Simulation summary

r2SCAN+rVV10 run on monolayer MoS2, with one top S in 16 missing, etch step SF4(g) → F (on 3 Mo) + SF3 (near the surface, with no covalent bond to it) (SF4 breaking its S-F bond), 1.40 nm² cell finished: ZPE correction to the activation energy from the adsorbed state = -0.03 eV, zero-point energy difference, transition state minus isolated reactants = -0.02 eV, change in zero-point energy upon adsorption, before reaction = 0.01 eV
r²SCAN run on In on P's site near the interface of Al2O3 on In-terminated InP(001), 4.7 Å into the InP from interface 2, the lower cation-terminated (001) face of InP against Al2O3, at a site bonded to 4 In (remark: one site in one model; the same calculation in HSE06 missed its lab check) finished: (+2/0) charge transition level above the VBM of InP = 0.24 eV, (0/-1) charge transition level above the VBM of InP = 0.74 eV
HSE run on monoclinic zirconia (P21/c), complex of N on the O site and Hf on the Zr site, charge +2, spin 1/2, on the O site with 3 Zr at a mean 2.09 Å, about C1 symmetry, nucleus: Zr with 7 O at 2.07 to 2.31 Å, 3.15 Å from the atom with the most spin (remark: the isotropic part is numerically unsure by about 3 MHz; the isotropic part lacks core polarization) finished: ⁹¹Zr hyperfine interaction tensor eigenvalue closest to zero = -10.5 MHz, ⁹¹Zr principal hyperfine coupling constant of intermediate magnitude = -10.6 MHz, ⁹¹Zr principal hyperfine coupling constant of largest magnitude = -16.1 MHz
DD-PBE0 on HSE06 geometries run on alpha-alumina, Cr on the Al site, charge -1, spin 2, about C1 symmetry, nucleus: Al with 6 O at 1.85 to 1.99 Å, 3.47 Å from the atom with the most spin finished: ²⁷Al nuclear quadrupole coupling constant (NQCC) = -5.93 MHz, spin-up minus spin-down electron count in the atom's Voronoi cell = 0.003 electrons
LDA on r2SCAN+rVV10 geometries run on shorted capacitor of wurtzite Al0.67Sc0.33N (0001) on Pt(111) and under Hf-ended HfN(111), 8 cation planes thick, ordered alloy with zigzag chains of the rarer cation, fcc Pt and rock-salt HfN strained to fit the film, abrupt single-domain model (remark: not checked against measurements; a band edge may be pinned at the Fermi level) finished: difference in electron barrier height averaged over both contacts (upward minus downward polarisation) = -0.53 eV
binary-encounter-Bethe (BEB) theory on G0W0 levels//ωB97X-D3(BJ) run on gaseous In(OH)2, name: dihydroxoindium (remark: this method missed its lab check) finished: maximum total ionisation cross section by electron impact = 8.71 Å²
PBEsol on HSE06 geometries run on Si(111)–Si3N4 interface, N vacancy (charge -1; 2.2 Å into the amorphous Si3N4 from the interface; nearest its centre are Si at 1.1 Å, Si at 1.6 Å and Si at 2.1 Å) in a stack (remark: atoms' shifts narrowly missed their lab check; one small model of the interface) finished: defect-induced initial-state ΔEB(Si 2p) for one atom at a distance of 1.1 Å from the defect center = -0.58 eV, defect-induced initial-state ΔEB(Si 2p) for one atom at a distance of 1.6 Å from the defect center = -0.37 eV, defect-induced initial-state ΔEB(Si 2p) for one atom at a distance of 2.1 Å from the defect center = -0.55 eV, defect-induced initial-state ΔEB(N 1s) for one atom at a distance of 2.4 Å from the defect center = -0.11 eV, defect-induced initial-state ΔEB(N 1s) for one atom at a distance of 2.6 Å from the defect center = -0.26 eV, defect-induced initial-state N 1s binding-energy shift for one atom 2.7 Å from the defect center (3rd highest value among 3 site types at that distance) = -0.30 eV
r2SCAN+rVV10 on rev-vdW-DF2 geometries run on unmodified MgO (100) surface, ordered monolayer of the carboxylic acid C5H10O2 (R-COOH → RCOO* + H*, R = butyl, H* on a surface anion), 3.79 molecules/nm², 1 per cell (remark: not checked against measurements) finished: SAM formation energy per molecule vs the unfunctionalized surface and gas-phase precursor (negative if exothermic) = -1.85 eV
r2SCAN+rVV10 run on hydrogen-terminated silicon (111) with one hydrogen atom on each outermost silicon atom, surface Si atom (bonded to 3 Si, and to S of the adsorbate; 0.6 Å below the adsorbate-free surface's top heavy atom) beside adsorbed atomic S, coverage 0.87 × 10¹⁴ cm⁻² (remark: at best metastable, as a reacted form is lower; a bond of the surface opens) finished: shortest Si–Si bond length = 2.31 Å, longest Si–Si bond length = 2.44 Å, length of the Si-S bond to the adsorbed species = 2.19 Å
LAK ΔSCF on r2SCAN geometries run on a-InGaZnO4 obtained at a quenching rate of 3 K ps⁻¹, O atom (of those within 4 Å) whose 1s level changes most at an O vacancy holding one H (charge -1; with two electrons trapped on metals) (remark: not checked against measurements; a learned potential made the glass; some sites may ionize in a larger cell; some sites include a lasting rearrangement of the glass; most sites are probably less stable than at charge +1) finished: O 1s binding energy shift scatter (1σ, 29 sites) = 0.38 eV
harmonic transition-state theory on RPBE//rev-vdW-DF2 run on dissociation of adsorbed Si3H8 into adsorbed SiH3SiH2 and SiH3 on the Si-terminated (112) surface of tetragonal MoSi2 carrying 2.4 (CH3)3CN per nm², A = 1.65 nm² (remark: the barrier may be too high, as the path starts above the reactants' lowest state; the layer rearranges into a higher form than its reference, and a lower one may exist; only an estimate, as no saddle converged) finished: log10 of the reverse rate constant in s⁻¹ at 300 °C, per site at unit coverages = -1.1, log10 γ (reaction probability per gas-phase collision with the surface, no blocking by the layer, 300 °C) = -26.4
harmonic transition-state theory on optB88-vdW//rev-vdW-DF2 run on reaction SiH3CH3* → SiH2CH3* + H* on Si-terminated PtSi(011) (axes b < a < c) precovered with 4.4 PF3 per nm², A = 1.58 nm² (remark: the same calculation in rev-vdW-DF2 missed its lab check on clean surfaces' barriers; the layer rearranges into a lower form than its reference; the layer has a lower arrangement that the search missed; counts from the reactant's rearranged layer; the search may have missed a lower arrangement of the layer) finished: 200 °C forward rate constant, log10(k/s⁻¹) = 3.7, 300 °C forward rate constant, log10(k/s⁻¹) = 5.0, 400 °C forward rate constant, log10(k/s⁻¹) = 5.8
LAK with a full core hole on r2SCAN geometries run on amorphous In-Ga-Zn oxide (In:Ga:Zn = 3:2:1), O atom (neighbours In at 2.09 Å (which has 5 O), In at 2.09 Å (5 O), Zn at 2.17 Å (5 O), In at 2.39 Å (7 O)), defect-free, quenched sample 6, 1 eV broadening, energy scale calibrated to ZnO's measured peak (remark: such values missed their lab check; a learned potential made the glass) finished: O K-edge XANES peak energy (peak 5 of 5) = 545.8 eV
rev-vdW-DF2 run on interstitial P in the Pd(111) subsurface, P: 1.7 at./nm², strongest-binding site ≤ 2.15 Å deep finished: maximum relaxation distance of any host atom = 0.80 Å, energy cost of distorting the host lattice = 1.60 eV
LDA run on HfO2 (Pca2₁) doped with Ce at 12.5% of the cation sublattice, (001) thin film, in-plane biaxial strain -2%, one Hf28Ce4O64 quasirandom supercell, homogeneous ferroelectric switching along the polar/spacer layer-exchange path (remark: the same calculation in r2SCAN+rVV10 missed its lab check; real films switch at far lower fields) finished: intrinsic coercive field from max. dE/dP along the path, forward switching = 13.0 MV/cm, Ec,int from the path's maximum slope, backward direction = 11.2 MV/cm
r²SCAN run on Si on Ga's site with added H near the interface of pseudomorphic Al0.25Ga0.75N on GaN(0001), 3.6 Å into the GaN from interface 1, the Ga face, (0001), of GaN against Al0.25Ga0.75N (remark: one site in one model; the passivant doesn't stay bonded at the defect; not checked against measurements) finished: Eb,H (positive if bound) w.r.t. interstitial H 5.3 Å into GaN at EF = EV(GaN) = -0.31 eV, H trapping energy relative to the H interstitial 5.3 Å into GaN (positive = bound), EF at the gap center of GaN = -0.31 eV